Calculated properties

When RbAuH4 (C2/c) is calculated with r2SCAN shifted to the HSE06 gap, the refractive index at long wavelengths is 1.77, the electronic permittivity is 3.12, the refractive index at 589 nm is 1.81, the birefringence at long wavelengths is 0.098, the birefringence at 589 nm is 0.105 and the Abbe number is 23.
We ran HSE on beta-NiUO4 and found that its sizes of the largest moments within atomic spheres (Ni) is 1.71 μB.
We ran r²SCAN on V5Mn4Pd (P4/mmm) (remark: may be wrong, to judge by measurements) and found that its Curie temperature is 2480 K, its mean field temperature is 3610 K, its Curie Weiss temperature is -6070 K and its magnon bandwidth is 922 meV.
When CaLa3VO8 (Cmcm) is calculated with HSE, the calculated least direct gap is 3.97 eV and the calculated band gap with spin-orbit coupling is 3.94 eV.
When BaPr2NiO5 (Immm) is calculated with r2SCAN+U, the field gradient Vzz (Ba) is 9.94 ×10²¹ V/m², the field gradient's asymmetry (Ba) is 0.83, the quadrupole coupling size (Ba) is 56.7 MHz, the highest NQR line (Ba) is 31.5 MHz, the field gradient Vzz (Ni) is -11.8 ×10²¹ V/m² and the field gradient's asymmetry (Ni) is 0.06.
When RbNpO2(CO3) (Pmn2_1) is calculated with r²SCAN, the nearest neighbours (C–O) is 1.28 Å, the nearest neighbours (Np–O) is 1.83 Å and the nearest neighbours (Rb–O) is 2.82 Å.
We ran r2SCAN+U on double perovskite Y2NiMnO6 and found that its electrons per atom (filled shells, O 2p) is 5.0 and its band centre from the valence band top (filled shells, O 2p) is -2.68 eV.
We ran r²SCAN on V3GeN (Cmcm) and found that its field gradient Vzz (Ge) is 7.37 ×10²¹ V/m², its field gradient's asymmetry (Ge) is 0.61, its quadrupole coupling size (Ge) is 34.9 MHz, its highest NQR line (Ge) is 5.64 MHz, its field gradient Vzz (N) is -1.21 ×10²¹ V/m² and its field gradient's asymmetry (N) is 0.54.
We ran r²SCAN on MnHC2O3 (P2_1/c) and found that its mean spins with what they induce (Mn) is 5 μB.
When YAlWO6 (P-31c) is calculated with r²SCAN, the nearest neighbours (Al–O) is 1.90 Å, the nearest neighbours (W–O) is 1.92 Å and the nearest neighbours (Y–O) is 2.30 Å.
We ran r2SCAN+rVV10 on AmOI (P4/nmm) and found that its energy of formation is -2.59 eV per atom.
When Pd5AlTe (P4/mmm) is calculated with r²SCAN, the mean Bader charge (Pd) is -0.39 e, the mean Bader charge (Al) is 1.75 e and the mean Bader charge (Te) is 0.21 e.
We ran r²SCAN on Mg3CuZn2 (Cmcm) and found that its mean Bader charge (Mg) is 1.37 e, its mean Bader charge (Cu) is -2.09 e and its mean Bader charge (Zn) is -0.91 e.
When Ti5Mo4In (P4/mmm) is calculated with r²SCAN, the mean Bader basin volume (Ti) is 10.9 Å³, the mean Bader basin volume (Mo) is 21.4 Å³ and the mean Bader basin volume (In) is 24.1 Å³.
We ran r2SCAN+U on SnV5(PO4)6 (P1) and found that its electrons per atom (filled shells, Sn 5s) is 0.6, its band centre from the Fermi level (filled shells, Sn 5s) is -10.43 eV, its electrons per atom (filled shells, Sn 5p) is 0.9, its band centre from the Fermi level (filled shells, Sn 5p) is -7.89 eV, its electrons per atom (filled shells, V 3d) is 3.1 and its band centre from the Fermi level (filled shells, V 3d) is -2.25 eV.
When NbVIrPt (Pmmm) is calculated with r2SCAN with spin–orbit coupling, the magnetic anisotropy constant is 1.11 MJ/m³ and the magnetic anisotropy energy is 0.42 meV per magnetic atom.
When Yb3AuO6 (P-1) is calculated with HSE, the calculated band gap is 3.54 eV.
When Sr3Sn2Ge2 (Immm) is calculated with r²SCAN, the field gradient Vzz (Sn) is -19.0 ×10²¹ V/m², the field gradient's asymmetry (Sn) is 0.17, the field gradient Vzz (Ge) is -10.7 ×10²¹ V/m², the field gradient's asymmetry (Ge) is 0.02, the quadrupole coupling size (Ge) is 50.7 MHz and the highest NQR line (Ge) is 8.45 MHz.
When BaSr2Np3N8 (R3m) is calculated with r²SCAN, the electron mass (in the ab plane) is 3.2 m_e and the electron mass (along c) is 34 m_e.
When Ag3Zn7Al (P3m1) is calculated with r²SCAN, the unscreened plasma energy of free electrons is 6.79 eV, the least unscreened plasma energy over polarisations is 6.53 eV, the lowest plasmon is 10.75 eV, the plasmonic quality −ε1/ε2 at 633 nm is 1.1, the sunlight absorbed by an opaque piece is 20 % and the daylight through a 10 nm film is 15 %.
When La6SnP2Se3 (C2/m) is calculated with r2SCAN+rVV10, the mean Bader charge (La) is 1.61 e, the mean Bader charge (Sn) is -1.72 e, the mean Bader charge (P) is -1.84 e and the mean Bader charge (Se) is -1.42 e.
We ran HSE on LiPm2FeO6 (R-3) (remark: 4f levels left out) and found that its calculated least direct gap is 2.73 eV.
When ScRuIn2 (Cmcm) is calculated with r²SCAN, the reflectance (450 nm) is 53 %, the reflectance (550 nm) is 53 %, the reflectance (633 nm) is 52 % and the reflectance (650 nm) is 52 %.
We ran r²SCAN on V6CoRh (Pm-3) and found that its mean Bader basin volume (V) is 11.1 Å³, its mean Bader basin volume (Co) is 16.4 Å³ and its mean Bader basin volume (Rh) is 20.1 Å³.